DFT results

Task: estimate the HSE06 hybrid DFT result for Mg4TlSb2As (space group P4/mmm).
Answer: calculated lowest direct bandgap 1.55 eV

Task: estimate the HSE06 hybrid DFT result for sulvanite-type Cu3NbS4 (space group P-43m).
Answer: net magnetic moment μ 0.00 μB/atom

Task: estimate the PBEsol+DMFT at 600 K, paramagnetic result for KMgCr2F9 (space group P3m1) (double counting: following, kelvin: 600).
Answer: largest long-time local moment (z component, paramagnetic DMFT) 2.9 μB and largest single-axis instantaneous local moment from dynamical mean-field theory 3.02 μB

Task: estimate the r²SCAN+rVV10 result for CsRb3AuCl3 (space group Pm-3m).
Answer: density 3.77 g/cc, energy above the lowest-energy combination of other phases 57 meV atom⁻¹ and cohesion energy 3.11 eV/atom

Q: What does r2SCAN meta-GGA give for GdPtSi (space group I41md)?
A: The net magnetic moment μ is 0.00 μB/atom.

Q: What does r2SCAN meta-GGA give for ScPt2Ge (space group Pnma)?
A: The density is 12.53 g/cc, the energy above the lowest-energy combination of other phases is 34 meV atom⁻¹, the cohesion energy is 5.83 eV/atom and the D(E_F) is 0.33 per eV per atom.

Task: estimate the HSE06 hybrid DFT result for Cs2RbAuF6 (space group I4/mmm).
Answer: calculated lowest direct bandgap 3.07 eV

Task: estimate the r2SCAN meta-GGA result for FeCo (space group P4/nmm).
Answer: calculated bandgap energy 0.00 eV
In the lab, FeCo (phase not stated) shows a band gap of 0 eV (metallic, no gap).

Q: What does r²SCAN+U give for Bi2CoMnO6 (space group P21/c)?
A: The calculated bandgap energy is 1.12 eV.

Task: estimate the r²SCAN+U result for Ca2CoFeO6 (space group P21/c).
Answer: density 4.54 g/cc, energy above the lowest-energy combination of other phases 44 meV atom⁻¹ and D(E_F) 0.02 per eV per atom

Q: What does r²SCAN+D4 give for (PI3)(P3I5)(NH3)2 (space group P1)?
A: The net magnetic moment μ is 0.00 μB/atom.

Task: estimate the r²SCAN+rVV10 result for tellurium dioxide (space group P21/c).
Answer: net magnetic moment μ 0.00 μB/atom

Q: What does r²SCAN+rVV10 give for ThRhBi (space group F-43m)?
A: The formation energy from the elements is -0.96 eV/atom.

Q: What does r2SCAN meta-GGA give for Fe5Co4Ga (space group P4/mmm)?
A: The net magnetic moment μ is 0.00 μB/atom.

Q: What does DFT (PBE) give for Mg2Fe3Ge (space group R-3m)?
A: The maximum local magnetic moment is 2.02 μB, the magnetization is 0.00 T, the Fermi-level spin polarization magnitude is 0.0 % and the energy of the lowest non-ferromagnetic order relative to the ferromagnetic state is -6 meV per magnetic atom.

Task: estimate the r2SCAN meta-GGA result for VIrB (space group Pnma).
Answer: formation energy from the elements -0.53 eV/atom

Q: What does r2SCAN meta-GGA give for MnPtO3 (space group Imm2)?
A: The calculated bandgap energy is 0.00 eV.

Task: estimate the r²SCAN+rVV10 result for RbScBr3 (space group P63/mmc).
Answer: formation energy from the elements -1.88 eV/atom

Q: What does r2SCAN meta-GGA give for CaRh2As2 (space group I4/mmm) (no spin)?
A: The shear modulus is 38 GPa and the Young's modulus is 102 GPa.

Q: What does r2SCAN meta-GGA give for WMo3B2 (space group Fmm2)?
A: The formation energy from the elements is -0.32 eV/atom.

Task: estimate the r²SCAN+U result for NaMnPd2O6 (space group Cmcm).
Answer: calculated bandgap energy 0.96 eV

Task: estimate the r2SCAN meta-GGA result for KTlAg2S2 (space group P4/nmm).
Answer: formation energy from the elements -0.53 eV/atom

Q: What does LDA against the same mixture give for Th7Ni3As14 (space group Imm2) (compare: mixture)?
A: The energy above the competing phase assemblage in the local-density approximation is 23 meV atom⁻¹.

Q: What does r2SCAN meta-GGA give for KAuSb (space group P63/mmc)?
A: The maximum local magnetic moment is 0.08 μB, the magnetization is 0.03 T, the Fermi-level spin polarization magnitude is 35 % and the energy of the lowest non-ferromagnetic order relative to the ferromagnetic state is 6 meV per magnetic atom.

Task: estimate the DFT (PBE) result for SrBeSi2N4 (space group P-62c).
Answer: calculated bandgap energy 3.02 eV

Q: What does r²SCAN+U give for NaMnF3 (space group Pnma)?
A: The density is 3.55 g/cc and the energy above the lowest-energy combination of other phases is -8 meV atom⁻¹.
Measurements on it find a density of 3.508 g/cm³ (X-ray density).

Q: What does r²SCAN+rVV10 give for ReF3 (space group Pm-3m)?
A: The density is 6.16 g/cc, the energy above the lowest-energy combination of other phases is 443 meV atom⁻¹, the cohesion energy is 4.29 eV/atom and the D(E_F) is 0.38 per eV per atom.

Task: estimate the DFT (PBE) result for stephanite (Ag5SbS4).
Answer: density 5.87 g/cc, energy above the lowest-energy combination of other phases 18 meV atom⁻¹ and cohesion energy 2.86 eV/atom
In experiments on it, the density is 6.3 g/cm³ (stephanite, single crystal, X-ray density, X-ray diffraction).

Q: What does PBEsol, harmonic give for lithium metaborate (space group Pna21)?
A: The minimum PBEsol ω_opt at Γ (< 0 if imaginary) is 243 cm^-1, the PBEsol wavenumber of the highest mode at q = 0 with no LO-TO correction is 1108 cm^-1, the lowest phonon frequency at cell-doubling q-points (PBEsol, negative if imaginary) is 154 cm^-1, the PBEsol frequency of the most unstable phonon mode (negative, or 0 if no mode is unstable) is 0 cm^-1, the upper edge of the PBEsol phonon spectrum is 1201 cm^-1 and the average phonon frequency (PBEsol) is 604 cm^-1.

Task: estimate the r²SCANh result for CaCuSc(CN2)3 (space group P63).
Answer: cell volume per atom 13.1 A^3/atom

Q: What does r2SCAN meta-GGA give for SrZrF5 (space group C2/c)?
A: The cell volume per atom is 18.1 A^3/atom.

Q: What does r²SCANh give for InGaTe2 (space group C2/m)?
A: The formation energy from the elements is -0.48 eV/atom.